Computed values

MS-B86bl predicts that HfTi2Au (P4/mmm) has a density of states within about 0.2 eV of the Fermi level of 0.962 states/eV per atom and a mean Fermi velocity of 2.282 10⁵ m/s. DFT-PBEsol predicts that ordered Cd0.25Zn0.75S0.75Se0.25 (#160) has an elastic constant C13 of 44.47 GPa, an elastic constant C33 of 127.5 GPa, an elastic constant C44 of 23.40 GPa, a Poisson's ratio (Hill average) of 0.326, a longitudinal speed of sound in a polycrystal of 4.736 km/s and a transverse speed of sound in a polycrystal of 2.407 km/s. r2SCAN+D3(BJ) gives ordered In0.5Ga0.5S0.75Te0.25 (#8) a formation energy of -0.7 eV/atom. DFT-r2SCAN gives RhGa (Pm-3m) (on the lattice of CoGa) a density of states within about 0.2 eV of the Fermi level of 0.283 states/eV per atom, a mean Fermi velocity of 6.081 10⁵ m/s, a Drude plasma energy (mean over directions) of 5.846 eV and a resistivity times mean free path, ρλ (mean over directions) of 13.31 10⁻¹⁶ Ω m². r2SCAN+SOC gives AlPt2Si2 (#12) a density of states within about 0.2 eV of the Fermi level of 0.256 states/eV per atom. HSE06+BSE predicts that LiTlCl2 (#63) ((010) plane strained biaxially by +3%) has a binding energy of the lowest direct exciton of 0.670 eV, an energy of the lowest bright exciton of 4.114 eV and a refractive index at 589 nm with excitons of 2.170. r2SCAN+rVV10 gives TaS (tantalum monosulfide) (#8) a density of states within about 0.2 eV of the Fermi level of 0.170 states/eV per atom and a mean Fermi velocity of 2.860 10⁵ m/s. DFT-HSE06 gives Pb3SnSTe3 (R3m) (-2% uniaxial strain along [0001]) a calculated smallest direct gap of 0.751 eV, an energy relative to the unstrained cell of 1.389 meV/atom and a uniaxial stress, positive in tension of -0.768 GPa.